[r²SCAN+D3(BJ)-ATM] trigonal LaO6SbZr (space group P312), (11-20) facet, 5.4 Å thin film: CBM depth below vacuum = 3.6 eV
[LDA] triclinic Bi2F12Zn (space group P-1), ultrathin sheet, 2-layer: CBM depth below vacuum = 8.7 eV
[TASK] trigonal SSeSnZn (space group P3m1), ultrathin sheet, 3-layer (remark: doubtful): CBM depth below vacuum = 3.3 eV
[PBEsol] tetragonal CdO6SnW (space group P4_2nm), (100) facet, 9.7 Å thin film: CBM depth below vacuum = 5.3 eV